First-principles data

When one Ga adatom on Si(111):H (one H on each surface Si) is calculated with DFT-PBEsol (remark: the same calculation in r2SCAN+rVV10 missed its lab check on barriers), the hopping diffusion barrier in the easiest direction is 0.125 eV.
We ran PBE0-D3(BJ)/SMD//B3LYP-D4 on the aqueous cleavage of the Si-H bond of Si-H on the dimer of a nine-atom cage cut from Si(100) and capped with H (a cluster model of silicon) by HF2⁻ with NH4⁺ (3 further explicit waters, etchant at 1 mol/L, its parts already together, associative path) (remark: this method missed its lab check; the change with temperature is unreliable) and found that its log10 of the Eyring rate per bond in s⁻¹ (80 °C, 1 mol/L of preassociated etchant) is -5.2.
When a shorted capacitor of wurtzite Zn0.67Mg0.33O (0001) between Hf(0001) electrodes (8 cation planes thick, ordered alloy with zigzag chains of the rarer cation, hcp Hf strained to fit the film, single domain, at the interface that the polarization points toward) is calculated with r2SCAN+rVV10 (remark: not checked against measurements; an interface reacted; the film reconstructed here), the areal density of contacts from the film's Mg to the electrode's Hf is 11.0 per nm², the shortest length of contacts from the film's Mg to the electrode's Hf is 3.40 Å and the mean length of contacts from the film's Mg to the electrode's Hf is 3.42 Å.
When a Si dangling bond (backed by two Si and one O) with added F near the interface of SiO2 on Si0.75Ge0.25(001) strained to Si (0.8 Å deep in Si0.75Ge0.25, measured from interface 2) is calculated with DFT-HSE06 (remark: one site in one model; shallow levels aren't counted; a lower structure may be missing), the stable charge across the gap of Si0.75Ge0.25 is 0.00 e.
We ran r2SCAN+rVV10 on the reaction Al-O + HCl → Al-Cl + H-O of one molecule with one Al-O bond in a-LaAlO3 (in the product, for one typical 1.79 Å Al–O bond, with the attacked Al bonded to 4 O and the leaving O to 2 Al and 1 La at 93° and 126° to the bond) (remark: a learned potential made the glass; other bonds change too; the molecule falls apart with no barrier; the attacked bond doesn't fully break) and found that its Bader charge of the attacked Al is 2.47 e, its Bader charge of the leaving O is -1.54 e, its Bader charge of the molecule's Cl is -0.78 e and its Bader charge of the transferred H is 0.64 e.
We ran RPBE//rev-vdW-DF2 on the reaction CH3CH2I* → C2H5* + I* on Mo(110) precovered with 2.3 (Cp) per nm² (1.75 nm² cell) (remark: not checked against measurements) and found that its reaction energy (each species adsorbed separately) is -1.42 eV.
When the Ga_Ge–In_Ge pair in α-Ge (spin-polarized, total moment 1 μB at charge state -1 and 0 μB at charge state -2) is calculated with DFT-HSE06 (remark: the pair isn't bound at some charges), the transition level above valence band (-1/-2) is 0.42 eV and the transition level below conduction band (-1/-2) is 0.38 eV.
We ran TASK on an As vacancy near the pseudomorphic In0.5Ga0.5As/InP(001) interface (distance into In0.5Ga0.5As from interface 1: 0.8 Å, first coordination shell of 1 Ga and 3 In) (remark: one site in one model; the same calculation in HSE06 missed its lab check) and found that its transition level above valence band of In0.5Ga0.5As (+1/-1) is 0.51 eV.
We ran PBEsol on HSE06 geometries on the Ga_As–Zn_Ga pair in zinc-blende GaAs (space group F-43m, No. 216) (charge 0, spin 1/2, about Cs symmetry, nucleus: As with 4 Ga at 2.46 to 2.48 Å, 3.77 Å from the atom with the most spin, mean of 2 alike) (remark: probably depends on the cell's size; the isotropic part lacks core polarization; in a test radical the isotropic part was over 25% off the all-electron value) and found that its isotropic ⁷⁵As hyperfine coupling a is 18.5 MHz and its axial ⁷⁵As hyperfine coupling b (A∥ = a + 2b) is 10.0 MHz.
We ran LAK on r2SCAN geometries on a Ga atom (bonded to 4 O at 1.85 to 1.92 Å) in amorphous 2:1:1 indium-gallium-zinc oxide (non-defective cell, melt-quench realization 8) (remark: such values missed their lab check; a learned potential made the glass) and found that its quadrupole coupling C_Q of ⁷¹Ga is -16.4 MHz.
We ran r2SCAN with half a core hole on an O atom (neighbours Ga at 1.91 Å (which has 6 O), Ga at 1.93 Å (5 O), In at 2.16 Å (5 O)) in amorphous In-Ga oxide (In:Ga = 2:1) (defect-free, quenched sample 2, 1 eV broadening, energy scale calibrated to ZnO's measured peak) (remark: such values missed their lab check; a learned potential made the glass) and found that its onset of the O K-edge absorption (where the cross-section reaches 0.25 Mb) is 531.92 eV, its centroid of the O K-edge absorption (over 528 to 548 eV) is 539.31 eV, its peak energy of the O K-edge absorption (1st of 2 peaks) is 534.0 eV and its peak energy of the O K-edge absorption (2nd of 2 peaks) is 539.8 eV.
When the Ba_Hf–Ta_Hf pair in m-HfO2 (charge -2, spin 1/2, about C1 symmetry, nucleus: Hf with 7 O at 2.05 to 2.25 Å, 3.49 Å from the atom with the most spin) is calculated with DD-PBE0 on HSE06 geometries (remark: hardly checked against measurements for such a metal; the isotropic part lacks core polarization), the isotropic ¹⁷⁷Hf hyperfine coupling a is 6.76 MHz and the axial ¹⁷⁷Hf hyperfine coupling b (A∥ = a + 2b) is -0.26 MHz.
We ran RPBE on an O vacancy near the interface of amorphous HfO2 on amorphous SiO2 (model 2) (0.6 Å into the amorphous SiO2 from interface 1, total charge 0, reaction: the O vacancy + H2 → 2 H on its cations) (remark: one path at one site in one model; the bonds that change differ from those named; not checked against measurements) and found that its forward barrier is 2.06 eV, its reverse barrier is 2.30 eV and its reaction energy (final less initial state) is -0.24 eV.
We ran LAK on r2SCAN geometries on an O atom (bonded to 2 In and 1 Zn at 1.98 to 2.11 Å) in a-InZnO (In:Zn = 1:1) (non-defective cell, melt-quench realization 7) (remark: such values missed their lab check; a learned potential made the glass) and found that its quadrupole coupling C_Q of ¹⁷O is 4.71 MHz.
We ran ωB97M-V//ωB97X-D3(BJ) on the gas-phase proton-transfer ligand exchange between VOCl3 and CH3CH(CH3)OH forming VO(CH3CH(CH3)O)Cl2 + HCl and found that its Eckart tunneling factor at the highest transition state (100 °C) is 1.5, its Eckart tunneling factor at the highest transition state (200 °C) is 1.3, its Eckart tunneling factor at the highest transition state (300 °C) is 1.2 and its Eckart tunneling factor at the highest transition state (400 °C) is 1.1.
When the ligand transfer F* + PCl3 → Cl* + PFCl2, which hands Cl to a top Ga atom (originally bonded to 3 F and 2 O) on surface-fluorinated β-Ga2O3(010), 11.6 F nm⁻² (lateral cell area of 1.37 nm²) is calculated with transition-state theory on rev-vdW-DF2//r2SCAN+rVV10 (remark: r2SCAN+rVV10 missed its lab check on barriers; the surface is metastable, as it has a lower form), the log10 of the rate of crossing the barrier in s⁻¹ (from the gas at 1 Torr, per free site, 150 °C) is 1.8, the log10 of the rate of crossing the barrier in s⁻¹ (from the gas at 1 Torr, per free site, 250 °C) is 1.7, the log10 of the rate of crossing the barrier in s⁻¹ (from the gas at 1 Torr, per free site, 350 °C) is 1.6, the log10 of the rate constant of crossing the barrier in s⁻¹ (from the adsorbed state, 150 °C) is 6.3, the log10 of the rate constant of crossing the barrier in s⁻¹ (from the adsorbed state, 250 °C) is 7.5 and the log10 of the rate constant of crossing the barrier in s⁻¹ (from the adsorbed state, 350 °C) is 8.3.